{"compound": "Br3Fe", "space_group": "#148", "system": "+2.4% (0001) biaxial strain, out-of-plane dimension fixed", "method": "rVV10", "mean NN distance [Å]": 2.576, "shortest Fe–neighbor distance in the first coordination shell [Å]": 2.575, "maximum first-shell bond length around iron [Å]": 2.586}
{"compound": "S2V", "system": "atomically thin sheet", "method": "PBE", "mean NN distance [Å]": 2.352, "thickness d from the bottommost to the topmost atom [Å]": 2.937, "cell length a [Å]": 3.182, "⟨dNN⟩ (V site, 6-fold coordination) [Å]": 2.352}